## zinc sulfide (ZnS) (P3m1, trigonal), at 600 K
DFT-r2SCAN results
median phonon mean free path for heat conduction: 130 nm
median speed of heat-carrying phonons: 2.8 km/s
median relaxation time of heat-carrying phonons: 45 ps

## BiIn2SbTe4 (P2/m), at 300 K
r²SCAN+rVV10 results
median phonon mean free path for heat conduction: 8.9 nm
median speed of heat-carrying phonons: 1.5 km/s
median relaxation time of heat-carrying phonons: 5.4 ps

## HfO2 (Pmn21), at 300 K
DFT-r2SCAN results
median phonon mean free path for heat conduction: 52 nm
median speed of heat-carrying phonons: 3.3 km/s
median relaxation time of heat-carrying phonons: 14 ps

## Cs2TiCl6 (Fm-3m), at 300 K
r²SCAN+rVV10 results
median phonon mean free path for heat conduction: 12 nm
median speed of heat-carrying phonons: 1.6 km/s
median relaxation time of heat-carrying phonons: 7.1 ps

## SbAsTe3 (C2/m), at 300 K
r²SCAN+rVV10 results
median phonon mean free path for heat conduction: 15 nm
median speed of heat-carrying phonons: 1.4 km/s
median relaxation time of heat-carrying phonons: 11 ps

## h-boron nitride (P6_3/mmc, hexagonal), at 600 K
r²SCAN+rVV10 results
median phonon mean free path for heat conduction: 31 nm
median speed of heat-carrying phonons: 11 km/s
median relaxation time of heat-carrying phonons: 2.6 ps

## PdFeSbO6 (P-31c, trigonal), at 600 K
r²SCAN+U results
median phonon mean free path for heat conduction: 22 nm
median speed of heat-carrying phonons: 3.4 km/s
median relaxation time of heat-carrying phonons: 4.8 ps

## Fe3C-type Pd3Si, at 600 K
DFT-r2SCAN results
median phonon mean free path for heat conduction: 5.1 nm
median speed of heat-carrying phonons: 2.0 km/s
median relaxation time of heat-carrying phonons: 2.4 ps

## MnPdTiSe4 (Cm), at 300 K
DFT-r2SCAN results
median phonon mean free path for heat conduction: 6.9 nm
median speed of heat-carrying phonons: 1.8 km/s
median relaxation time of heat-carrying phonons: 3.4 ps

## monoclinic ruthenium tetraphosphide, at 300 K
DFT-r2SCAN results
median phonon mean free path for heat conduction: 86 nm
median speed of heat-carrying phonons: 4.2 km/s
median relaxation time of heat-carrying phonons: 18 ps

## Ca2SrSe3 (P-3m1, trigonal), at 300 K
r²SCAN+rVV10 results
median phonon mean free path for heat conduction: 29 nm
median speed of heat-carrying phonons: 2.2 km/s
median relaxation time of heat-carrying phonons: 13 ps

## TaZrCrO6 (P4_2nm, tetragonal), at 300 K
r²SCAN+U results
median phonon mean free path for heat conduction: 53 nm
median speed of heat-carrying phonons: 3.4 km/s
median relaxation time of heat-carrying phonons: 11 ps